Relaxed structures from a DFT study of C on Al's site next to C on O's site in Al2O3 (R-3c)

They can include metastable forms and reference structures, such as a clean host or a free molecule. Learned potentials proposed many of the starting structures, and made any amorphous part.

A periodic cell (Al75C2O113, charge -1), relaxed in DD-r2SCAN (32.2% exact exchange):
190
Lattice="4.7188 10.8976 -4.2966 7.0782 -9.5354 -4.2966 -11.797 -1.3622 -4.2966" pbc="T T T"
O -0.725 -1.464 -11.817
O 1.638 0.111 -11.813
O -0.906 1.356 -11.821
Al 0 0.006 -10.976
Al 0.006 -2.713 -10.512
Al -2.369 1.374 -10.49
Al 2.365 1.361 -10.503
O -1.643 -5.32 -9.662
O -3.807 -4.084 -9.667
O -1.631 -2.824 -9.664
O -3.983 -1.268 -9.673
O 5.431 -1.274 -9.665
O 0.727 -1.246 -9.663
O -1.441 0.007 -9.661
O 3.268 -0.021 -9.669
O -3.993 1.233 -9.701
O 0.731 1.254 -9.664
O -1.59 2.845 -9.717
O 3.084 2.834 -9.665
O -3.784 4.086 -9.697
O 0.923 4.095 -9.668
O -1.627 5.348 -9.666
O 0.941 -4.038 -9.647
O 3.089 -2.92 -9.643
O 5.431 1.233 -9.649
Al -4.71 -5.452 -8.832
Al 0.008 -5.402 -8.842
Al -2.355 -1.353 -8.827
Al 2.359 -1.378 -8.832
Al 7.071 -1.369 -8.833
Al 0.004 2.731 -8.835
Al 4.714 2.722 -8.818
Al -2.367 6.802 -8.826
Al -4.72 2.717 -8.659
Al -2.361 -4.077 -8.356
Al -4.718 -0.015 -8.395
Al 9.438 -0.005 -8.356
Al -2.359 4.081 -8.383
Al 2.361 4.091 -8.354
Al -4.725 8.169 -8.352
Al -4.71 -8.174 -8.345
Al 2.329 -4.062 -8.303
Al 0.003 0.014 -8.348
Al 4.716 -0.004 -8.349
O -5.486 1.371 -7.684
O -5.467 4.082 -7.676
O -3.184 2.722 -7.642
O -0.91 -9.542 -7.509
O -3.077 -8.281 -7.512
O -5.436 -6.693 -7.528
O -0.717 -6.687 -7.498
O -3.268 -5.441 -7.516
O -5.437 -4.199 -7.523
O -0.725 -4.175 -7.516
O 3.993 -4.219 -7.53
O -3.082 -2.603 -7.515
O 1.624 -2.592 -7.502
O 6.354 -2.628 -7.522
O -5.631 -1.393 -7.542
O 3.802 -1.375 -7.524
O 8.523 -1.371 -7.525
O -0.919 -1.341 -7.507
O -3.095 -0.092 -7.498
O 1.641 -0.105 -7.515
O 6.363 -0.125 -7.531
O -0.717 1.479 -7.511
O 3.987 1.468 -7.524
O 8.721 1.463 -7.53
O 1.452 2.727 -7.516
O 6.16 2.719 -7.529
O -0.709 3.979 -7.526
O 3.989 3.977 -7.523
O 8.725 3.972 -7.528
O -3.09 5.534 -7.492
O -7.807 5.57 -7.523
O 1.631 5.564 -7.52
O -5.638 6.823 -7.516
O -0.921 6.8 -7.515
O -3.091 8.047 -7.509
O 1.466 -5.386 -7.419
Al -7.084 -6.812 -6.683
Al -2.35 -6.806 -6.68
Al -4.722 -2.721 -6.687
Al -0.02 -2.707 -6.666
Al 4.719 -2.734 -6.683
Al 9.442 -2.728 -6.683
Al -6.926 1.373 -6.684
Al 2.365 1.368 -6.676
Al 7.084 1.367 -6.688
Al -2.414 1.452 -6.731
Al -4.774 5.368 -6.733
Al -0.001 5.44 -6.685
Al 4.72 5.444 -6.679
Al -2.364 9.52 -6.676
Al 2.346 -6.813 -6.644
Al 2.346 -9.536 -6.18
Al 4.72 -5.462 -6.178
Al -4.717 -5.446 -6.21
Al 0.003 -5.44 -6.199
Al -7.083 -1.373 -6.219
Al 2.353 -1.355 -6.202
Al 7.078 -1.365 -6.211
Al -2.378 -1.326 -6.207
Al -9.388 2.712 -6.201
Al 0.001 2.721 -6.213
Al 4.738 2.728 -6.188
Al -2.375 6.78 -6.207
Al 2.357 6.81 -6.208
Al 7.074 6.789 -6.19
O 3.085 -8.068 -5.353
O 0.912 -6.809 -5.353
O 5.648 -6.814 -5.36
O 7.822 -5.559 -5.369
O -1.636 -5.548 -5.367
O -8.721 -3.985 -5.364
O -3.994 -3.965 -5.373
O 0.707 -3.955 -5.352
O 5.444 -3.982 -5.375
O -6.167 -2.739 -5.37
O -1.46 -2.699 -5.368
O 3.268 -2.731 -5.382
O -8.718 -1.485 -5.367
O 0.708 -1.452 -5.369
O 5.437 -1.486 -5.379
O -4.007 -1.444 -5.365
O -6.348 0.034 -5.353
O 3.079 0.105 -5.366
O -1.704 0.162 -5.354
O 5.623 1.307 -5.437
O 0.912 1.364 -5.366
O -1.633 2.615 -5.354
O 3.088 2.608 -5.365
O 0.725 4.191 -5.365
O 5.431 4.208 -5.397
O -1.458 5.421 -5.364
O 3.257 5.451 -5.37
O 0.713 6.695 -5.374
O 5.406 6.736 -5.428
O 3.073 8.29 -5.375
O 0.911 9.534 -5.375
O 3.091 -5.562 -5.347
O -8.502 1.362 -5.35
O -3.926 1.578 -5.321
C -6.077 2.674 -5.316
C -4.77 2.725 -5.333
O -4.036 3.928 -5.299
Al 4.724 -8.176 -4.521
Al -2.359 -4.076 -4.534
Al 2.354 -4.083 -4.522
Al -9.419 0.001 -4.533
Al -4.761 -0.005 -4.497
Al -0.009 0.016 -4.534
Al 4.724 -0.001 -4.537
Al -2.326 4.06 -4.495
Al 2.372 4.081 -4.522
Al 4.716 8.169 -4.539
Al -4.729 -2.731 -4.06
Al 4.72 -2.727 -4.06
Al -7.072 1.371 -4.07
Al 0.013 5.442 -4.057
Al 4.722 5.445 -4.076
Al 2.361 -6.811 -4.035
Al -0.003 -2.719 -4.049
Al -2.328 1.376 -4.021
Al 2.381 1.36 -4.041
O 1.634 -5.331 -3.231
O -0.928 -4.083 -3.229
O 3.809 -4.081 -3.23
O -3.091 -2.829 -3.223
O 1.638 -2.825 -3.229
O -5.441 -1.273 -3.202
O 3.991 -1.265 -3.224
O -0.732 -1.24 -3.228
O -3.281 0.015 -3.24
O 1.446 0 -3.218
O 4.008 1.24 -3.212
O -0.706 1.261 -3.21
O -3.068 2.819 -3.174
O 1.649 2.831 -3.215
O -0.904 4.081 -3.21
O 3.822 4.085 -3.204
O 1.642 5.335 -3.22
O -5.452 1.211 -3.15
Al -2.367 -1.357 -2.389
Al 2.358 -1.37 -2.383
Al 0.027 2.732 -2.367
Al 0.007 0.002 -1.905
O 0.908 -1.36 -1.074
O -1.639 -0.106 -1.085
O 0.736 1.472 -1.069

A periodic cell (Al75C2O113, charge -3), relaxed in DD-r2SCAN (32.2% exact exchange):
190
Lattice="4.7188 10.8976 -4.2966 7.0782 -9.5354 -4.2966 -11.797 -1.3622 -4.2966" pbc="T T T"
O -0.74 -1.477 -11.802
O 1.621 0.092 -11.815
O -0.959 1.368 -11.778
Al 0.003 0 -10.981
Al 2.364 1.353 -10.614
Al 0.003 -2.723 -10.5
Al -2.361 1.361 -10.491
O -1.627 -5.314 -9.655
O -3.809 -4.079 -9.655
O 0.915 -4.088 -9.666
O -1.636 -2.828 -9.665
O 3.075 -2.834 -9.678
O -3.985 -1.254 -9.668
O 0.716 -1.26 -9.669
O 5.444 -1.255 -9.675
O -1.45 -0.007 -9.668
O 3.276 -0.001 -9.696
O -3.987 1.253 -9.663
O 0.724 1.252 -9.702
O 5.451 1.251 -9.671
O -1.64 2.85 -9.677
O 3.077 2.835 -9.705
O -3.804 4.092 -9.671
O 0.908 4.091 -9.686
O -1.64 5.349 -9.671
Al -4.723 -5.452 -8.829
Al 0.017 -5.457 -8.826
Al -2.355 -1.356 -8.818
Al 7.062 -1.371 -8.818
Al 2.358 -1.34 -8.838
Al -4.713 2.722 -8.831
Al 0.016 2.716 -8.843
Al 4.7 2.714 -8.847
Al -2.371 6.821 -8.836
Al -2.349 -4.085 -8.352
Al 2.362 -4.076 -8.36
Al 0.019 0.013 -8.352
Al 4.699 0.01 -8.355
Al -2.353 4.091 -8.363
Al 2.363 4.066 -8.362
Al -4.732 8.193 -8.36
Al -4.73 -8.187 -8.318
Al -4.741 -0.023 -8.343
Al 9.426 -0.003 -8.349
O -3.081 -8.271 -7.552
O 3.815 -1.396 -7.576
O 1.642 -0.121 -7.55
O -0.761 1.487 -7.585
O 4.01 1.482 -7.557
O 1.432 2.733 -7.556
O 4.033 4.014 -7.595
O -0.887 -9.542 -7.518
O -5.451 -6.701 -7.512
O -0.694 -6.678 -7.495
O -3.269 -5.447 -7.523
O 1.46 -5.437 -7.516
O -5.437 -4.205 -7.517
O -0.713 -4.188 -7.519
O 3.99 -4.191 -7.518
O -3.059 -2.622 -7.511
O 1.632 -2.623 -7.526
O 6.359 -2.623 -7.516
O -5.554 -1.405 -7.502
O -0.91 -1.357 -7.519
O 8.513 -1.355 -7.507
O -3.081 -0.113 -7.516
O 6.348 -0.116 -7.518
O -5.398 1.492 -7.515
O 8.698 1.468 -7.514
O -3.259 2.735 -7.52
O 6.181 2.724 -7.526
O -5.428 3.989 -7.53
O -0.731 3.992 -7.534
O 8.697 3.982 -7.514
O -7.799 5.56 -7.513
O -3.081 5.558 -7.522
O 1.64 5.555 -7.528
O -5.633 6.805 -7.508
O -0.915 6.806 -7.521
O -3.082 8.051 -7.521
Al -7.089 -6.805 -6.685
Al -2.354 -6.82 -6.695
Al 2.362 -6.806 -6.682
Al -4.694 -2.736 -6.68
Al 0.005 -2.718 -6.672
Al 4.716 -2.706 -6.683
Al 9.433 -2.708 -6.679
Al -7.043 1.374 -6.684
Al -2.343 1.358 -6.687
Al 7.071 1.356 -6.671
Al 0.001 5.448 -6.683
Al 4.719 5.448 -6.695
Al -4.716 5.453 -6.685
Al -2.366 9.537 -6.69
Al 2.363 1.37 -6.497
Al 2.352 -9.534 -6.203
Al -4.721 -5.451 -6.211
Al -0.001 -5.446 -6.202
Al 4.694 -5.422 -6.21
Al -2.339 -1.35 -6.189
Al 2.354 -1.355 -6.23
Al 7.056 -1.355 -6.186
Al -7.033 -1.337 -6.234
Al -4.692 2.73 -6.21
Al 0.003 2.733 -6.237
Al 4.742 2.724 -6.249
Al -9.422 2.766 -6.212
Al -2.362 6.814 -6.209
Al 2.358 6.799 -6.202
Al 7.073 6.819 -6.211
O 3.115 0.042 -5.495
O 0.816 1.36 -5.521
O 3.152 2.713 -5.547
O 3.082 -8.063 -5.367
O 0.923 -6.815 -5.38
O 5.571 -6.782 -5.354
O -1.644 -5.553 -5.383
O 3.071 -5.552 -5.372
O -8.717 -3.989 -5.371
O -3.993 -3.985 -5.372
O 0.718 -3.982 -5.368
O 5.441 -3.968 -5.371
O -6.153 -2.728 -5.366
O -1.452 -2.736 -5.374
O 3.267 -2.735 -5.386
O -8.687 -1.517 -5.364
O 0.71 -1.488 -5.381
O 5.428 -1.46 -5.367
O -1.622 0.115 -5.369
O -3.792 1.359 -5.369
O 5.652 1.366 -5.38
O -6.292 2.642 -5.361
O -1.643 2.628 -5.385
O -3.984 4.208 -5.375
O 0.714 4.233 -5.411
O 5.466 4.207 -5.39
O -1.453 5.456 -5.369
O 3.281 5.451 -5.379
O 0.72 6.706 -5.367
O 5.438 6.7 -5.369
O 0.89 9.525 -5.365
O 7.785 -5.565 -5.348
O -3.972 -1.482 -5.349
O -6.313 0.117 -5.322
O -8.409 1.503 -5.266
O 3.058 8.261 -5.342
Al -9.475 0.043 -4.883
Al 2.403 3.995 -4.624
Al 4.708 -8.18 -4.522
Al -2.355 -4.094 -4.529
Al 2.352 -4.075 -4.531
Al -4.704 -0.005 -4.523
Al 0.133 0.087 -4.535
Al 4.567 0.099 -4.523
Al -2.353 4.086 -4.535
Al 4.709 8.162 -4.519
Al 2.352 -6.811 -4.063
Al -4.727 -2.729 -4.061
Al 4.721 -2.687 -4.071
Al -2.354 1.341 -4.075
Al 0.029 5.429 -4.055
Al 4.722 5.446 -4.068
Al -0.012 -2.687 -4.046
Al -7.062 1.352 -4.029
C 1.614 2.764 -3.332
O 1.642 -5.341 -3.224
O -0.917 -4.085 -3.223
O 3.812 -4.079 -3.231
O -3.108 -2.858 -3.212
O 1.634 -2.864 -3.219
O -5.437 -1.263 -3.214
O -0.828 -1.317 -3.196
O 3.994 -1.251 -3.227
O 1.285 -0.197 -3.178
O -3.293 -0.005 -3.215
O -0.785 1.227 -3.202
O -5.428 1.258 -3.203
O 4.214 1.252 -3.165
O -3.09 2.834 -3.231
O -0.94 4.094 -3.215
O 3.846 4.114 -3.215
O 1.642 5.369 -3.202
C 2.055 1.897 -2.579
Al -2.406 -1.385 -2.376
Al 2.352 -1.345 -2.413
Al -0.111 2.687 -2.338
Al -0.048 -0.086 -1.931
O -1.684 -0.136 -1.057
O 0.894 -1.399 -1.026
O 0.509 1.397 -0.945

A periodic cell (Al75C2O113, net moment 1 μB), relaxed in r2SCAN:
190
Lattice="4.7594 10.9914 -4.332 7.1392 -9.6175 -4.332 -11.8986 -1.3739 -4.332" pbc="T T T"
O -0.714 -1.485 -11.919
O 1.645 0.119 -11.915
O -0.932 1.365 -11.909
Al -0.001 -0.007 -11.076
Al 0.012 -2.748 -10.596
Al -2.397 1.338 -10.587
Al 2.376 1.374 -10.589
O 5.48 -1.25 -9.772
O 5.457 1.297 -9.796
O 3.098 2.866 -9.752
O 0.916 4.121 -9.754
O -1.719 -5.33 -9.73
O 0.922 -4.121 -9.743
O -3.955 -3.903 -9.677
O -1.64 -2.864 -9.733
O 3.116 -2.865 -9.741
O -4.034 -1.562 -9.72
O 0.734 -1.266 -9.739
O -1.469 -0.027 -9.742
O 3.287 0.004 -9.747
O -4.038 1.163 -9.727
O 0.72 1.258 -9.749
O -1.664 2.835 -9.746
O -3.843 4.099 -9.748
O -1.662 5.37 -9.736
Al -4.802 -5.515 -8.851
Al -0.004 -5.483 -8.906
Al -2.315 -1.401 -8.858
Al 2.393 -1.378 -8.9
Al -4.761 2.734 -8.906
Al -0.007 2.742 -8.907
Al 4.752 2.749 -8.913
Al -2.387 6.866 -8.889
Al 7.143 -1.385 -8.74
Al -4.771 -8.252 -8.421
Al -2.327 -4.111 -8.375
Al 2.393 -4.125 -8.414
Al -4.795 0.041 -8.36
Al 0.022 -0.001 -8.42
Al 4.764 0.004 -8.45
Al 9.522 -0.01 -8.449
Al -2.382 4.115 -8.411
Al 2.378 4.117 -8.422
Al -4.758 8.249 -8.417
O 6.364 -2.737 -7.754
O 8.69 -1.387 -7.702
O 6.377 -0.025 -7.712
O -0.935 -9.613 -7.587
O -3.121 -8.345 -7.582
O -5.497 -6.767 -7.566
O -0.74 -6.743 -7.587
O -3.318 -5.471 -7.599
O 1.46 -5.497 -7.578
O -0.704 -4.224 -7.566
O 4.037 -4.24 -7.575
O 1.67 -2.64 -7.57
O -0.906 -1.377 -7.567
O 3.854 -1.37 -7.569
O -3.117 -0.141 -7.602
O 1.662 -0.115 -7.574
O -5.51 1.505 -7.564
O -0.729 1.471 -7.582
O 4.026 1.494 -7.582
O 8.781 1.456 -7.554
O -3.307 2.728 -7.59
O 1.458 2.739 -7.585
O 6.208 2.756 -7.575
O -5.483 4.011 -7.579
O -0.721 3.996 -7.595
O 4.027 4.013 -7.582
O 8.777 3.99 -7.567
O -7.848 5.611 -7.579
O -3.117 5.602 -7.59
O 1.656 5.598 -7.595
O -5.671 6.872 -7.58
O -0.927 6.864 -7.593
O -3.115 8.133 -7.587
O -5.514 -4.242 -7.541
O -3.091 -2.652 -7.539
O -5.67 -1.329 -7.511
Al 4.875 -2.736 -6.813
Al 9.505 -2.666 -6.813
Al 7.085 1.309 -6.814
Al -7.147 -6.897 -6.722
Al -2.388 -6.863 -6.74
Al 2.382 -6.875 -6.739
Al -4.765 -2.746 -6.689
Al 0.032 -2.739 -6.717
Al -7.164 1.397 -6.715
Al -2.378 1.363 -6.74
Al 2.387 1.372 -6.74
Al -4.751 5.499 -6.737
Al 0.005 5.5 -6.747
Al 4.756 5.495 -6.74
Al -2.378 9.613 -6.738
Al 0.008 -5.494 -6.25
Al 4.757 -5.488 -6.27
Al 2.421 -1.381 -6.252
Al 0.002 2.743 -6.26
Al 4.763 2.743 -6.263
Al -9.54 2.785 -6.255
Al 7.138 6.863 -6.251
Al 2.377 -9.637 -6.238
Al -4.774 -5.496 -6.222
Al -7.136 -1.361 -6.214
Al -2.376 -1.387 -6.223
Al -4.765 2.755 -6.249
Al -2.359 6.873 -6.238
Al 2.372 6.879 -6.244
O -1.468 5.439 -5.483
O 0.733 6.739 -5.45
O 3.155 8.365 -5.465
O 3.103 -8.136 -5.406
O 0.92 -6.865 -5.413
O 5.675 -6.862 -5.408
O -1.654 -5.602 -5.429
O 3.114 -5.607 -5.411
O 7.852 -5.57 -5.408
O -8.787 -4.011 -5.42
O -4.033 -4.013 -5.405
O 0.743 -4.009 -5.411
O 5.502 -4.002 -5.4
O -1.443 -2.751 -5.405
O -6.22 -2.746 -5.4
O 3.347 -2.731 -5.388
O -8.791 -1.475 -5.411
O -4.026 -1.485 -5.399
O 0.751 -1.486 -5.411
C 5.849 -1.426 -5.432
C 7.193 -1.376 -5.408
O -6.421 0.132 -5.397
O -1.649 0.105 -5.421
O 3.124 0.113 -5.402
O -8.612 1.4 -5.411
O -3.842 1.366 -5.429
O 0.928 1.371 -5.414
O 5.708 1.353 -5.396
O -1.652 2.621 -5.423
O 3.119 2.636 -5.405
O -6.425 2.654 -5.413
O -4.032 4.228 -5.413
O 0.743 4.215 -5.417
O 5.493 4.222 -5.411
O 3.308 5.498 -5.41
O 5.496 6.754 -5.413
O 0.938 9.617 -5.437
Al 4.752 -8.248 -4.571
Al -2.375 -4.126 -4.561
Al 2.386 -4.122 -4.574
Al -9.522 0.013 -4.571
Al -4.761 0.007 -4.557
Al 0.006 -0.005 -4.574
Al -2.374 4.117 -4.584
Al 2.387 4.129 -4.57
Al 4.766 8.248 -4.582
Al 4.736 0.041 -4.51
Al 2.373 -6.872 -4.088
Al 4.721 -2.772 -4.056
Al -4.759 -2.747 -4.058
Al 0.005 -2.748 -4.076
Al -7.142 1.381 -4.075
Al -2.378 1.373 -4.09
Al 2.368 1.388 -4.086
Al 0.005 5.48 -4.134
Al 4.767 5.502 -4.088
O -0.915 -4.129 -3.255
O -3.099 -2.862 -3.26
O -5.49 -1.254 -3.257
O -0.724 -1.253 -3.257
O -3.298 0.006 -3.256
O -5.487 1.273 -3.254
O -0.725 1.264 -3.252
O -3.111 2.853 -3.251
O -0.925 4.104 -3.261
O 1.649 -5.386 -3.247
O 3.833 -4.143 -3.234
O 1.66 -2.858 -3.246
O 4.042 -1.253 -3.237
O 1.464 0.008 -3.244
O 4.023 1.279 -3.233
O 1.648 2.874 -3.243
O 3.831 4.143 -3.237
O 1.639 5.407 -3.225
Al -2.386 -1.375 -2.407
Al 2.378 -1.369 -2.398
Al -0.008 2.754 -2.412
Al -0.001 0.006 -1.925
O 0.931 -1.365 -1.085
O -1.643 -0.099 -1.081
O 0.726 1.502 -1.084
